Simulation summary

(111) surface of silicon with every outermost atom terminated by a single hydrogen atom, etch step (*Si)3Si• + PF5(g) → (*Si)3SiF + PF4(g) (the dangling bond taking F from PF5), periodic slab with a lateral area of 1.15 nm² by HSE06-D3(BJ)//r2SCAN+rVV10 (remark: its k-points omit Γ, so the gap may be too wide) → calculated electronic gap of the starting thin slab model, counting surface states 1.49 eV, highest occupied level of the slab relative to the vacuum level before reaction -5.30 eV, position of the slab's lowest empty level prior to reaction, with the vacuum level set to zero -3.80 eV, calculated thin-slab band gap including surface states at the transition state 0.99 eV, calculated electronic gap of the thin product slab (surface states included, no gas-phase products present) 1.84 eV, E_HOMO − E_vac of the slab (after the step, any gaseous product desorbed) -5.50 eV
H2S adsorbate on a clean TaC(100) substrate, molecular adsorption, coverage 0.78 nm⁻² by r2SCAN+rVV10 → d_min(S_ads-Ta_surf) 2.70 Å, maximum change in S–H bond length upon adsorption 0.008 Å
bare Mo(110), C atom (in C4H12NSi; bonded to 3 H and N; one of 2 alike) of reacted SiMe3(NMe2) (split into C4H12NSi (on Mo) and CH3 (on Mo)), coverage 0.89 per nm² by RPBE ΔSCF on r2SCAN+rVV10 geometries (remark: not checked against measurements; other products may be lower) → C 1s core-level shift vs. C bound to 3 H and N in gas-phase DMATMS after adding the work function of the adsorbate-free surface -1.04 eV
Si dangling bond (backed by two Si and one O) near the interface of SiO2 on Si(001) under 1.5% biaxial tension, distance from interface 2 into the Si: 0.8 Å by HSE06 (remark: one site in one model) → total spin moment in charge state +1 0.00 Bohr magnetons, length of the shortest bond formed by the Si atom, with O, charge state +1 1.592 Å, atomic charge of Si in the intrinsic atomic orbital basis, charge state +1 0.88 e
SiH adsorbed on Rh(211) by rev-vdW-DF2 → d_min(Si–Rh), adsorbate Si to surface Rh 2.38 Å, adsorbate Si–H bond length 1.51 Å
Be-doped α-PbO2-type TiO2 (1 Be_Ti + 1 V_O per 12 f.u.), most stable configuration found, fully relaxed cell by r2SCAN+rVV10 (remark: this method missed its lab check; these methods wrongly put other TiO2 phases below rutile; the α-PbO2-type cell's phonons weren't tested) → ΔE vs. rutile -10.7 meV per formula unit
porous organosilicate glass (SiCOH) with two methyl groups to three Si (modelled as Si27C18O45H54), one Xe atom, at one cell's bottleneck, centred 2.39 Å from the nearest atom of the undisturbed glass, closest contact Xe to H 3.01 Å, at the transition state by r2SCAN+rVV10 (remark: the glass is a bond-switching model; the gas only turns or shifts at the saddle; one of the path's saddles is unconfirmed, so the barrier may be too low; the top is approximate, as no saddle converged) → xenon partial charge from Bader analysis 0.02 e, maximum atomic displacement of the glass 1.00 Å, glass strain energy 0.13 eV
isolated neutral Ne–Ir diatomic system, most stable electronic state found, E = 0 for the dissociated atoms by scalar-relativistic r2SCAN (remark: not checked against measurements; lacks spin-orbit coupling, which matters here) → interaction energy at a separation of 2.6 Å 0.084 eV, interaction energy at a separation of 2.8 Å 0.032 eV